Na3SrO (P4/nmm, No. 129) by a learned potential, on a structure that the potential relaxed and DFT didn't → MLIP-relaxed volume (no DFT relaxation) 28.25 A^3/atom, MLIP formation energy (MLIP-relaxed structure, no DFT relaxation) -1.188 eV/atom, energy relative to competing phases from a machine-learning potential, on a geometry optimized with the potential but not with DFT 44 meV atom⁻¹
W2Re2FeB4 (C2/m, No. 12) by a learned potential, on a structure that the potential relaxed and DFT didn't → MLIP-relaxed volume (no DFT relaxation) 10.04 A^3/atom, MLIP formation energy (MLIP-relaxed structure, no DFT relaxation) -0.254 eV/atom, energy relative to competing phases from a machine-learning potential, on a geometry optimized with the potential but not with DFT 82 meV atom⁻¹
Sc6MgB10S2 (P-6m2, No. 187) by a learned potential, on a structure that the potential relaxed and DFT didn't → MLIP-relaxed volume (no DFT relaxation) 11.31 A^3/atom, MLIP formation energy (MLIP-relaxed structure, no DFT relaxation) -0.974 eV/atom, energy relative to competing phases from a machine-learning potential, on a geometry optimized with the potential but not with DFT 129 meV atom⁻¹
Sc4Ta (Cmcm, No. 63) by a learned potential, on a structure that the potential relaxed and DFT didn't → MLIP-relaxed volume (no DFT relaxation) 22.63 A^3/atom, MLIP formation energy (MLIP-relaxed structure, no DFT relaxation) 0.074 eV/atom, energy relative to competing phases from a machine-learning potential, on a geometry optimized with the potential but not with DFT 74 meV atom⁻¹
In4O3 (R-3m, No. 166) by a learned potential, on a structure that the potential relaxed and DFT didn't → MLIP-relaxed volume (no DFT relaxation) 17.30 A^3/atom, MLIP formation energy (MLIP-relaxed structure, no DFT relaxation) -1.170 eV/atom, energy relative to competing phases from a machine-learning potential, on a geometry optimized with the potential but not with DFT 200 meV atom⁻¹
YSiTe (P-3m1, No. 164) by a learned potential, on a structure that the potential relaxed and DFT didn't → MLIP-relaxed volume (no DFT relaxation) 26.24 A^3/atom, MLIP formation energy (MLIP-relaxed structure, no DFT relaxation) -0.871 eV/atom, energy relative to competing phases from a machine-learning potential, on a geometry optimized with the potential but not with DFT 270 meV atom⁻¹
Ir4GaSi3 (R3, No. 146) by a learned potential, on a structure that the potential relaxed and DFT didn't → MLIP-relaxed volume (no DFT relaxation) 13.32 A^3/atom, MLIP formation energy (MLIP-relaxed structure, no DFT relaxation) -0.525 eV/atom, energy relative to competing phases from a machine-learning potential, on a geometry optimized with the potential but not with DFT 99 meV atom⁻¹
Ni2Al2Si (Cmcm, No. 63) by a learned potential, on a structure that the potential relaxed and DFT didn't → MLIP-relaxed volume (no DFT relaxation) 13.05 A^3/atom, MLIP formation energy (MLIP-relaxed structure, no DFT relaxation) -0.528 eV/atom, energy relative to competing phases from a machine-learning potential, on a geometry optimized with the potential but not with DFT 53 meV atom⁻¹
Li3Ag2H4 (P-3m1) by a learned potential, on a structure that the potential relaxed and DFT didn't → MLIP-relaxed volume (no DFT relaxation) 9.50 A^3/atom, MLIP formation energy (MLIP-relaxed structure, no DFT relaxation) -0.197 eV/atom, energy relative to competing phases from a machine-learning potential, on a geometry optimized with the potential but not with DFT 122 meV atom⁻¹
InGaMoO6 (P321, No. 150) by a learned potential, on a structure that the potential relaxed and DFT didn't → MLIP-relaxed volume (no DFT relaxation) 11.03 A^3/atom, MLIP formation energy (MLIP-relaxed structure, no DFT relaxation) -1.976 eV/atom, energy relative to competing phases from a machine-learning potential, on a geometry optimized with the potential but not with DFT 60 meV atom⁻¹
Mg4Ti2Ta3N9 (C2/m) by a learned potential, on a structure that the potential relaxed and DFT didn't → MLIP-relaxed volume (no DFT relaxation) 9.92 A^3/atom, MLIP formation energy (MLIP-relaxed structure, no DFT relaxation) -1.330 eV/atom, energy relative to competing phases from a machine-learning potential, on a geometry optimized with the potential but not with DFT 53 meV atom⁻¹
Sc2AlB4S (P-6m2) by a learned potential, on a structure that the potential relaxed and DFT didn't → MLIP-relaxed volume (no DFT relaxation) 10.96 A^3/atom, MLIP formation energy (MLIP-relaxed structure, no DFT relaxation) -0.792 eV/atom, energy relative to competing phases from a machine-learning potential, on a geometry optimized with the potential but not with DFT 167 meV atom⁻¹